Compound, Space group, Case, Method, Remark, Result
B-ditantalum pentoxide, -, Cl interstitial, r²SCAN, this charge state isn't settled, Bader charge of the Cl atom (defect charge +5) 1.87 e; Bader charge of the Cl atom (defect charge +3) 1.01 e
lead zirconate titanate 50/50, "R3m, rhombohedral", "Cl dopant on an O site, Wyckoff 9b, coordination shell 1 × Ti and 1 × Zr, mean distance 2.05 Å", r²SCAN, -, Bader charge of the Cl atom (defect charge +1) -0.72 e
monoclinic gallium sesquioxide, -, "Cl dopant on an O site, 4i site, CN = 3 (Ga), mean d = 1.91 Å", r²SCAN, -, Bader charge of the Cl atom (defect charge +1) -0.64 e
A-lanthanum sesquioxide, -, Cl interstitial, r²SCAN, the guest may have taken a host atom's site; this charge state isn't settled, Bader charge of the Cl atom (defect charge +2) -0.76 e; Bader charge of the Cl atom (defect charge 0) -0.77 e
wurtzite cadmium monosulfide, "P6_3mc, hexagonal", Cl dopant on a S site, r2SCAN+rVV10, -, Bader charge of the Cl atom (defect charge +1) -0.66 e
tetragonal barium metatitanate, -, "Cl dopant on an O site, Wyckoff 1b site, 2-fold coordinated by Ti, mean neighbour distance 2.05 Å", r²SCAN, the perfect host is probably unstable at 0 K, Bader charge of the Cl atom (defect charge +1) -0.73 e
β-moly disilicide, "P6_222, hexagonal", Cl dopant on a Si site, r²SCAN, "may be far off, from a poor partition", Bader charge of the Cl atom (defect charge -1) -0.77 e; Bader charge of the Cl atom (defect charge -3) -0.81 e
zircon-type hafnium(IV) silicate, -, Cl interstitial, r²SCAN, this charge state isn't settled, Bader charge of the Cl atom (defect charge +4) 1.42 e; Bader charge of the Cl atom (defect charge +1) 0.04 e; Bader charge of the Cl atom (defect charge 0) -0.43 e; Bader charge of the Cl atom (defect charge -1) -0.74 e